Within DFT (PBE), Na2BiPO6 in R-3 (remark: doubtful) is found to have a hole mass (harmonic mean over directions) of 5.463 m_e.
MoCrC2 in P63/mmc (-0.5% biaxial strain in the (0001) plane) was studied in PET-OMat-S (machine-learned potential), where its volume equals 9.3 Å³ per atom.
Within PW91, V₂O₂Se in I4/mmm, no. 139 (remark: doubtful: it includes the strain energy of another functional's geometry) is found to have an energy of formation of -1.53 eV per atom.
WMoS₂Se₂ in P6̄m2, no. 187 (under biaxial strain of -4.5% in the (0001) plane, other dimensions fixed) was studied in PBE+D3(BJ), where its mean distance to the nearest neighbour equals 2.441 Å, its shortest distance from S to its first shell of neighbours equals 2.390 Å and its longest distance from S to its first shell of neighbours equals 2.390 Å.
Within DFT (PBEsol), Zn₄TeSe₃ in P4̄3m, no. 215 is found to have a hole mass (harmonic mean over directions) of 0.193 m_e, a shear modulus (Hill average) of 27.52 GPa, a Young's modulus (Hill average) of 71.75 GPa, an elastic constant C11 of 84.23 GPa and an elastic constant C12 of 49.22 GPa.
Co2PtNiSi4 in Pm was studied in MACE-MPA-0 (machine-learned potential), where its bulk modulus equals 184 GPa.
Within PET-OMat-S (machine-learned potential), Mg₃Zn₂Cd₃Se₈ in Pm, no. 6 is found to have an energy of formation of -0.87 eV per atom.
Li₂SrCrO₄ in P3₁21, no. 152 was studied in r2SCAN meta-GGA, where its largest spin moment on one atom equals 1.860 μB.